{"compound": "low-cristobalite SiO2(101) (single-silanol coverage: 4.9 nm⁻²)", "system": "band of the Si-O stretch of OH bonded to Si (mixed with the bend of OH bonded to Si; motion of the slab's own bonds; the lower in wavenumber of 2 such; one mode per cell) at the reacting site after the step O-H* + Hf(MeCp)2Me(OMe) → O-Hf(MeCp)Me(OMe)* + MeCpH, cell area 1.6 nm²", "method": "DFT-PBEsol", "remark": "not checked against measurements; the product may have lower forms; rough, from few k-points", "absolute IR intensity A per cell (E ∥ surface, both directions summed) [km/mol]": 80}